Calculated properties

| formula | space group | system | functional | remark | highest optical phonon frequency at Γ [cm-1] |
|---|---|---|---|---|---|
| ordered Rb0.5K0.5P3 | I422 | - | PBEsol | without LO-TO splitting | 781 |
| indium gallium zinc oxide InGaZnO4 | R3m | - | PBEsol | without LO-TO splitting | 625 |
| Pd8Si2Bi | C2/m | - | SevenNet-0 (machine-learned potential) | doubtful: it relaxed to a cell whose proportions differ from the given one's by over 8%; without LO-TO splitting | 307 |
| C34H28N4 | C2/m | at 1.5 GPa | rVV10 | without LO-TO splitting | 3171 |
| iron gallium germanide Fe5Ga2Ge | I4/mmm | - | SevenNet-0 (machine-learned potential) | without LO-TO splitting | 253 |
| Be2Hf intermetallic | P6/mmm | - | r2SCAN | without LO-TO splitting | 633 |
| Co2Pt5Ge3Si5 | R3m | - | PET-OMat-S (machine-learned potential) | without LO-TO splitting | 372 |
| lanthanum copper germanide LaCuGe | P-6m2 | (0001)-plane biaxial strain: -0.75% | vdW-DF3-opt1 | without LO-TO splitting | 225 |
| copper bismuth telluride CuBiTe3 | Cmc2_1 | - | PBEsol | without LO-TO splitting | 187 |
| cobalt nickel vanadium antimonide CoNiV2Sb4 | P-3m1 | - | SevenNet-l3i5 (machine-learned potential) | without LO-TO splitting | 222 |
| Au4In | Imma | - | PET-OMat-S (machine-learned potential) | without LO-TO splitting | 142 |
| OsNi6Cu | P4/mmm | - | PBEsol | without LO-TO splitting | 293 |